Simulation summary

Compound, System, Method, Remark, Result
a-SiO2 with an OH site density of 4.1 sites/nm², "reaction O-H* + benzaldehyde → O-(benzaldehyde·H)*, in-plane cell area 1.45 nm², pressure of the gas 10 Pa", transition-state theory on HSE06-D3(BJ)//r2SCAN+rVV10, "r2SCAN+rVV10 missed its lab check on sticking probabilities; one patch of a glass that a learned potential made; the product can fall back, so it assumes a further step that takes 1 s; the slab has a lower form", "log10 of net reaction events per site per second at 150 °C, disregarding competing reactions -5.9; log10 of net reaction events per site per second at 250 °C, disregarding competing reactions -6.2; log10 of net reaction events per site per second at 350 °C, disregarding competing reactions -7.6; log10 of net reaction events per site per second at 450 °C, disregarding competing reactions -8.7"
β-Si3N4(0001) slab carrying 6.0 OH and 6.0 NH surface groups per nm², "reaction O-H* + MoF6 → O-MoF5* + HF, in-plane cell area 1.50 nm², pressure of the gas 10 Pa", transition-state theory on r2SCAN+rVV10, this method missed its lab check on sticking probabilities; includes a surface proton's move; the slab has a lower form, "log10 of net reaction events per site per second at 150 °C, disregarding competing reactions -3.8; log10 of net reaction events per site per second at 250 °C, disregarding competing reactions -3.1; log10 of net reaction events per site per second at 350 °C, disregarding competing reactions -2.5; log10 of net reaction events per site per second at 450 °C, disregarding competing reactions -2.1"
a-Al2O3 with an OH site density of 7.2 sites/nm², "reaction [C6H6N]* + MoOCl4 → Cl* + [C6H6N]MoOCl3 at a full inhibitor layer of aniline (bound by aniline + OH* → C6H6N* + H2O; 4.5 per nm²), in-plane cell area 1.11 nm², pressure of the gas 10 Pa", transition-state theory on HSE06-D3(BJ)//r2SCAN+rVV10, "not checked against measurements; a higher saddle may lie on the way; from a constrained structure, not a true saddle; in the adsorbed product the ligand only bridges to the surface; its electronic state is in doubt; one patch of a glass that a learned potential made; the adsorbed precursor is ionized, so this holds only at about one per cell; the constraint may raise the top; the slab has a lower form; with estimated vibrations", "log10 of net reaction events per site per second at 250 °C, disregarding competing reactions -25.3; log10 of net reaction events per site per second at 400 °C, disregarding competing reactions -19.8; log10 of net reaction events per site per second at 550 °C, disregarding competing reactions -16.2"
Ru(0001) (clean surface), "reaction Hhfac → hfac* + H* (by O-H scission; Hhfac = hexafluoroacetylacetone (enol)), in-plane cell area 1.01 nm², pressure of the gas 10 Pa", transition-state theory on rev-vdW-DF2//r2SCAN+rVV10, this method missed its lab check on sticking probabilities; with estimated vibrations, "log10 of net reaction events per site per second at 150 °C, disregarding competing reactions 4.2; log10 of net reaction events per site per second at 250 °C, disregarding competing reactions 4.2; log10 of net reaction events per site per second at 350 °C, disregarding competing reactions 4.2; log10 of net reaction events per site per second at 450 °C, disregarding competing reactions 4.1"